DFT results

* SnZrS2Se2 (space group P2/m, no. 10): r2SCAN+rVV10 (remark: doubtful) density of electronic states g(E) within roughly 0.2 eV on either side of the Fermi level 0.093 states/eV per atom
* Ru-Al compound Ru2Al3 (space group I4/mmm, no. 139), indium substituting for aluminum (next to 9 Al and 5 Ru), 1 out of 27: PET-MAD-S 1.6 (machine-learned potential) substitutional energy 1.83 eV